DFT results

ordered GaTe0.25Se0.5S0.25 (space group P3m1, trigonal) | SevenNet-l3i5+D3(BJ) (machine-learned potential) | volume: 25.4 Å³ per atom
W2V2Se3Te5 (space group P3m1) | rev-vdW-DF2 | formation energy: -0.33 eV per atom
ordered Zr0.25Hf0.75O2 (space group C222, orthorhombic) | r2SCAN (remark: doubtful: it includes the strain energy of another functional's geometry) | formation energy: -3.75 eV per atom
LiNa5S6 (space group Amm2, orthorhombic) | PET-OMat-S+D3(BJ) (machine-learned potential) | volume: 20.4 Å³ per atom